Tb-doped monoclinic HfO2 (P21/c) with Tb on 12.5% of cation sites and charge-compensating vacancies on 3.12% of O sites, zero pressure, one Hf28Tb4O62 SQS; DFT (r2SCAN); mean static dielectric constant at fixed strain: 17.7; minimum principal value of the static relative permittivity tensor at fixed strain: 15.3; middle principal static relative permittivity at fixed strain: 18.1; largest principal low-frequency dielectric constant, clamped (fixed strain): 19.7
polar orthorhombic (Pca21) HfO2 with Gd on 6.25% of the cation sites and compensating vacancies on 1.56% of the O sites, (111) film at +1% biaxial strain, one quasi-random Hf30Gd2O63 cell; r²SCAN+rVV10 (remark: not checked against measurements); mean static dielectric constant at fixed strain: 22.4; κ along the surface normal of the film (static, fixed strain): 21.4; direction-averaged optical permittivity: 4.68; static relative permittivity εr along the long axis a at constant strain: 19.5; static dielectric tensor component ε22 at constant strain: 23.7; static dielectric tensor component ε33 at fixed strain, with 3 along the polar axis c: 23.9
RP-structured Ba2TiO4, film orientation: (001), biaxial strain: 0%, SG: I4/mmm, axes: ideal RP cell, a ≤ b, T: 0 K, single domain, constant strain; DFT (LDA) (remark: the same calculation in r2SCAN+rVV10 missed its lab check; functionals disagree on whether it's polar); ⟨εs⟩: 228; static out-of-plane permittivity: 19.8; static κ along the a axis: 333; static dielectric tensor component εbb: 333; zero-frequency relative permittivity for E ∥ c: 19.8
Mg-doped monoclinic ZrO2 (P21/c) with Mg on 3.12% of cation sites and charge-compensating vacancies on 1.56% of O sites, lattice-matched to the polar phase's (001) plane under +1% biaxial strain, own minimum-energy orientation, cation disorder from a single Zr31MgO63 SQS; DFT-PBEsol (remark: not checked against measurements); mean static dielectric constant at fixed strain: 20.9; static ε^S33 in the film frame, long axis along the normal and twofold axis in the plane: 17.3; direction-averaged optical permittivity: 5.24; minimum principal value of the static relative permittivity tensor at fixed strain: 17.2; middle principal static relative permittivity at fixed strain: 22.6; largest principal low-frequency dielectric constant, clamped (fixed strain): 23.0
gadolinium-doped tetragonal ZrO2 (space group P42/nmc) with Gd on 6.25% of its cation sites and compensating vacancies on 1.56% of its O sites, lattice-matched to the polar phase's (111) plane under +3% biaxial strain, own minimum-energy orientation, cation disorder from a single Zr30Gd2O63 SQS; r²SCAN+rVV10 (remark: this method missed its lab check; the tetragonal cell is distorted, and is tetragonal only on average); mean static dielectric constant at fixed strain: 43.1; zero-frequency out-of-plane permittivity, strain-clamped, with the fourfold axis roughly 55° from the film normal: 25.5; minimum principal value of the static relative permittivity tensor at fixed strain: 20.9; middle principal static relative permittivity at fixed strain: 36.1; largest principal low-frequency dielectric constant, clamped (fixed strain): 72.3
polar orthorhombic (Pca21) ZrO2 with Al on 6.25% of the cation sites and compensating vacancies on 1.56% of the O sites, (001) film at -1% biaxial strain, one quasi-random Zr30Al2O63 cell; DFT (r2SCAN) (remark: not checked against measurements); mean static dielectric constant at fixed strain: 29.4; κ along the surface normal of the film (static, fixed strain): 39.5; direction-averaged optical permittivity: 4.92; static relative permittivity εr along the long axis a at constant strain: 21.0; static dielectric tensor component ε22 at constant strain: 27.7; static dielectric tensor component ε33 at fixed strain, with 3 along the polar axis c: 39.5
polar orthorhombic ZrO2 (space group Pca2_1) with 3.12% of the cations replaced by Sc and 1.56% of the anions replaced by Cl, zero pressure, one Zr31ScO63Cl SQS; r²SCAN+rVV10; mean static dielectric constant at fixed strain: 25.3; static relative permittivity εr along the long axis a at constant strain: 21.7; static dielectric tensor component ε22 at constant strain: 26.8; static dielectric tensor component ε33 at fixed strain, with 3 along the polar axis c: 27.4
rutile TiO2 with 1 Zr for Ti in 8 formula units, (110) film clamped to the lattice of MoO2, space group Cm, the ideal rutile cell's axes a ≤ b, single domain at 0 K and fixed strain; DFT (LDA) (remark: the same calculation in r2SCAN+rVV10 missed its lab check; for one orientation of the dopants; the cell is polar, so this may be a frozen ferroelectric's response; undoped rutile TiO2 comes out much too soft); ⟨εs⟩: 58.6; static out-of-plane permittivity: 68.8; static κ along the a axis: 50.6; static dielectric tensor component εbb: 50.6; zero-frequency relative permittivity for E ∥ c: 74.7